Computed values

According to PBEsol+D3, Br1 Ca1 Cl1 O2 Sr2 (I4mm, #107) has a volume of 20 Å³ per atom.

According to DFT (r2SCAN), B1 K1 O4 Ti1 (I4̄, #82) has a volume of 15 Å³ per atom.

At the DFT (PBEsol) level, calcium iron platinum silicide (CaFePtSi₂) (I4̄m2, #119) shows a volume of 16 Å³ per atom.

At the DFT (r2SCAN) level, Y2Ir2Zn (Immm) shows a volume of 20 Å³ per atom.

At the DFT (PBEsol) level, rubidium lanthanum bismuth sulfide (Rb₂LaBiS₄) (P2/m, #10) shows a volume of 29 Å³ per atom.

According to vdW-DF2, C1 O1 Zr2 (P4mm, #99) has a volume of 13 Å³ per atom.

According to DFT (r2SCAN), In2Al3PAs4 (I-4m2) has a volume of 24 Å³ per atom.

According to rVV10, Se4 Te1 Ti1 (C2/m, #12) has a volume of 26 Å³ per atom.